SevenNet-0 (machine-learned potential) gives Sr2Mn2ZnPb3 [I4mm] a lowest optical phonon at the zone centre (negative if imaginary) of 20.91 cm⁻¹.
HSE03 predicts that AlNbO4 [P-4m2] has a calculated band gap of 3.43 eV.
r2SCAN predicts that cubic perovskite YAlO3 [Pm-3m] has an electron effective mass of 0.47 m_e.
WC gives YGa5N6 [P-3m1] a hole mass (harmonic mean over directions) of 1.008 m_e.